Computed values

## rock salt scandium monobismuthide, at the r2SCAN equilibrium geometry
HSE06 + Boltzmann transport with a constant relaxation time results
remark: the same calculation in r2SCAN missed its lab check on Hall coefficients for a constant mean free path; without dispersion, so weakly bound layers or chains may lie too far apart; the mean Hall coefficient's sign depends on the scattering that is assumed
ordinary weak-field Hall coefficient at 295 K (negative if electron-like): 21.1 ×10⁻¹⁰ m³/C

## polar orthorhombic (Pca21) ZrO2 with Lu on 6.25% of the cation sites and compensating vacancies on 1.56% of the O sites, 0 GPa, Zr30Lu2O63 quasirandom supercell, single configuration
r2SCAN+rVV10 results
remark: not checked against measurements
mean optical permittivity: 4.98

## cubic diindium trioxide, Al hopping between interstitial positions, path: the lowest for long-range travel, charge +3
DFT-PBEsol results
remark: not checked against measurements
migration barrier: 1.48 eV
migration volume (positive if pressure raises the barrier): -3.5 Å³
slope of the migration barrier with tensile biaxial strain in the (001) plane (minimum over orientations): -16 meV/%
slope of the migration barrier with tensile biaxial strain in the (001) plane (maximum over orientations): 64 meV/%
slope of the migration barrier with tensile strain under uniaxial stress along [110] (minimum over orientations): -44 meV/%
slope of the migration barrier with tensile strain under uniaxial stress along [110] (maximum over orientations): 87 meV/%

## bare Si(100), with buckled dimers (p(2×2)), C atom (in CH3; bonded to 3 H, and to Si of the surface; one of 2 alike) of reacted InMe3 (split into CH3In (on Si) and 2 × CH3 (on Si)), coverage 0.85 per nm²
r2SCAN ΔSCF on r2SCAN+rVV10 geometries results
remark: not checked against measurements; other products may be lower
core-level C 1s binding-energy shift (relative to C bonded to 3 H and In in gaseous InMe3): -0.35 eV
initial-state part of the C 1s shift (relative to C bonded to 3 H and In in gaseous InMe3): 1.19 eV
final-state (screening) part of the C 1s shift (relative to C bonded to 3 H and In in gaseous InMe3): -1.54 eV

## splitting of surface-bound SiI2N(CH3)2 into surface-bound N(CH3)2 and SiI2 on the Si-terminated (210) face of TiSi (b shortest, a longest)
harmonic transition-state theory on rev-vdW-DF2 results
remark: this method missed its lab check on barriers; the barrier may be too low, as DFT didn't follow the whole path
log10 of the forward rate constant in s⁻¹ (200 °C): -2.6
log10 of the forward rate constant in s⁻¹ (300 °C): 0.0
log10 of the forward rate constant in s⁻¹ (400 °C): 1.8

## tetragonal germanium(IV) oxide, F–vacancy defect pair (F_{O}–v_{O}), lowest-energy configuration for each charge state
DFT-HSE06 results
remark: the pair may not be bound; its two charges lie on unlike sites or axes; not checked against measurements
transition level above the valence band top at a hydrostatic volume change of -1.5% (+3/+1): 2.140 eV
transition level above the valence band top at a hydrostatic volume change of +1.5% (+3/+1): 2.195 eV
transition level above the valence band top at -2% biaxial strain in the (001) plane (+3/+1): 2.272 eV
transition level above the valence band top at +2% biaxial strain in the (001) plane (+3/+1): 2.128 eV
transition level above the valence band top at -1% strain under uniaxial stress along [100] in the most favourable orientation (+3/+1): 2.186 eV
transition level above the valence band top at +1% strain under uniaxial stress along [100] in the most favourable orientation (+3/+1): 2.164 eV

## Y-substituted wurtzite AlN (16.7% cation-site substitution), (0001) film, -2% biaxial strain, one Al40Y8N48 SQS
r2SCAN+rVV10 results
remark: this method missed its lab check
electromechanical coupling kt²: 5.6 %

## the gas-phase oxidative addition Co(CO)2(NO) + H2O → CoH(OH)(CO)2(NO)
ωB97X-D3(BJ) results
remark: spin-contaminated
reaction entropy at 298 K and 1 bar: -141.1 J/(mol K)
zero-point contribution to the reaction enthalpy: 1.1 kJ/mol

## YAG (Y3Al5O12) in Ia-3d, Zr on Al's site, on the 16a site with 6 O neighbours at a mean 1.92 Å
DD-RSH-CAM results
remark: a lower state may be missing; a further charge may be stable; this method missed its lab check
highest stable charge: 1 e

## hafnium zirconate in Cmmm, La on the Hf site (La_{Hf})
DFT-HSE06 results
remark: less sure for a partly filled d or f shell; a lower state may be missing; a charge may not be stable; the host's gap may be too narrow; not checked against measurements
transition level above valence band (0/-1): 0.40 eV
transition level below conduction band (0/-1): 4.92 eV

## a-Si:H with 10 at.% H (H12Si108 model), reaction Si-Si + NH3 → Si-NH2 + H-Si of one molecule with one Si-Si bond, scission of a representative 2.33 Å Si–Si bond, attacked end attached to 4 Si, leaving end to 4 Si at 98°, 99° and 102° relative to the scissile bond
r2SCAN+rVV10 results
remark: a learned potential made the glass; some cells of the glass have a lower form
zero-point correction to the energy of the molecule beside the bond before it reacts (relative to the free gas and the empty glass): 0.07 eV

## clean Ru(0001), reaction [C4H9S]* + Ti(NMe2)4 → NMe2* + [C4H9S]Ti(NMe2)3 (Ti(NMe2)4 = tetrakis(dimethylamido)titanium) at a full inhibitor layer of butanethiol (bound by BuSH → C4H9S* + ½ H2; 5.7 per nm²), less one molecule per cell,, 10 Pa gas pressure, 1.57 nm² cell
transition-state theory on r2SCAN+rVV10 results
remark: not checked against measurements; from a constrained structure, not a true saddle; with estimated vibrations
log10 of the prefactor of the reaction from the adsorbed state in s⁻¹ (250 °C): 8.1
log10 of the rate constant of the reaction from the adsorbed state in s⁻¹ (250 °C): -29.0

## RhCl2 adsorbed on Rh(111) precovered with 9.9 O per nm², 1.01 nm² cell
rev-vdW-DF2 results
remark: this method missed its lab check on clean surfaces; the layer rearranges into a higher form than its reference, and a lower one may exist; the search may have missed a lower arrangement of the layer
formation energy (against Rh(s), HCl(g) and H2(g)): 0.51 eV
change in adsorption energy from the clean surface (positive if weaker): 1.77 eV

## IGZO in R3m, Ca on the Zn site (Ca_{Zn}), ordered model, q = 0, defect density 1e20 cm⁻³, orientational average
r2SCAN + T-matrix and Boltzmann transport results
remark: this method missed its lab check; the real, disordered material conducts heat much less well
lattice thermal conductivity at 300 K (free paths limited by boundaries to 20 nm): 5.38 W/(m K)
lattice thermal conductivity at 300 K (free paths limited by boundaries to 100 nm): 9.39 W/(m K)
lattice thermal conductivity at 300 K (free paths limited by boundaries to 1000 nm): 15.7 W/(m K)

## SiCl4* on NiSi(010) (Ni/Si termination, cell with b < a < c)
r2SCAN+rVV10//rev-vdW-DF2 results
remark: the same calculation in rev-vdW-DF2 missed its lab check
adsorption energy (negative if bound): -0.46 eV
formation energy (against HCl(g), SiH4(g) and H2(g)): -3.78 eV

## amorphous In-Ga-Zn-O (In:Ga:Zn = 2:2:1), O atom (bonded to 1 In, 1 Ga and 1 Zn; 2.04 Å from the defect) at interstitial H (charge +1; as a hydroxyl; nearest metals Zn at 2.4 Å, Zn at 2.4 Å, In at 2.7 Å, In at 3.4 Å and Ga at 3.5 Å)
HSE06 on r2SCAN geometries results
remark: such values missed their lab check; a learned potential made the glass
quadrupole coupling C_Q of ¹⁷O: 4.96 MHz